{"compound": "Au2AgCu", "space_group": "P4/mmm", "method": "r2SCAN-L", "near-Fermi-level density of states (DOS, window half-width ≈ 0.2 eV) [states/eV per atom]": 0.278, "mean carrier speed at the Fermi energy [10⁵ m/s]": 10.91}